Ti3TaSn2 [P-3m1] / PET-MAD-S 1.6 (machine-learned potential) / lowest optical-branch frequency at the BZ center (negative for an imaginary mode): 106.0 cm⁻¹
CaTeO4 [P2/c] / r²SCAN / lowest optical-branch frequency at the BZ center (negative for an imaginary mode): 93.37 cm⁻¹ / ε_∞ (isotropic average): 3.517 / long-wavelength refractive index n_∞ averaged over polarisation directions: 1.875